compound & space group & case & theory & result \\
\hline
K2SnP2 & Ibam & gap: HSE06, wavelength: 589, thickness: 500 & r2SCAN with independent particles and HSE06's gap, at long wavelengths & long-wavelength refractive index (IPA) 2.42; zero-frequency birefringence at the independent-particle level 0.311 \\
RhNbO4 & I41md & - & r2SCAN meta-GGA & theoretical density 6.42 g cm⁻³; cohesive energy (E$_{coh}$) 5.94 eV per atom \\
Ba$_{3}$O$_{6}$W & P2$_{1}$/c, monoclinic & - & HSE06 hybrid DFT & formation energy -2.71 eV per atom \\
N$_{2}$ScTa & P6$_{3}$/mmc, hexagonal & - & HSE06 hybrid DFT & calculated bandgap 0.16 eV \\
HI$_{2}$Lu & R3m, rhombohedral & temperature: 300, carriers: holes, doping: 19 & derived from HSE06 and from r2SCAN's bands with HSE06's correction to the gap (with spin-orbit coupling) & calculated E$_{g}$ (with SOC) 3.57 eV \\
Ac$_{3}$AlLiS$_{7}$ & P6$_{3}$, hexagonal & - & r2SCAN meta-GGA & volume 24.4 Å³/atom \\
CsCl-type LuPd & Pm-3m & - & DFT (PBE) & theoretical density 11.42 g cm⁻³; signed distance to the hull of all other phases (positive above) 8 meV per atom; cohesive energy (E$_{coh}$) 4.85 eV per atom; D(E$_{F}$) 0.56 per eV per atom \\
As$_{4}$Ir$_{4}$Na$_{3}$ & I$\bar{4}$3m, cubic & - & r2SCAN meta-GGA & line resistivity at 8 nm linewidth and 300 K (square cross-section, r2SCAN) 80.7 uOhm cm \\
CrGaO$_{3}$ & R3c, rhombohedral & - & r2SCAN+U & electron effective mass for density of states calculations 3.09 m0; closest approach in energy of the next band to the lowest conduction band in the vicinity of the CBM 0.38 eV; minimum directional electron effective mass 1.84 m0; heaviest principal electron mass 2.88 m0; interband spacing to the next-higher band at the electron band edge 0.58 eV; density of states effective mass of holes m$_{dh}$ 5.42 m0 \\
Cu$_{3}$O$_{5}$Sr$_{2}$ & Immm, orthorhombic & - & vdW-DF-cx & volume 13.9 Å³/atom \\
IZr & P$\bar{3}$m1, trigonal & - & rev-vdW-DF2 & volume 28.6 Å³/atom \\
PtHfSe2S2 & R-3m & - & r2SCAN+D4 & theoretical density 7.21 g cm⁻³; signed distance to the hull of all other phases (positive above) 6 meV per atom \\